Computed values

Q: What does r2SCAN+rVV10 give for W(110) slab, initially bare, with S surface coverage of 10.6 atoms per square nanometre (simulation cell with a 0.85 nm² cross-section parallel to the surface) (remark: from a provisional projection)?
A: The mean ICOHP of the intact back bonds to W before the modification (surface W bonded to 2 S of the added atoms) is -2.60 eV and the mean ICOHP of the intact back bonds to W after the modification (surface W bonded to 2 S of the added atoms) is -2.43 eV.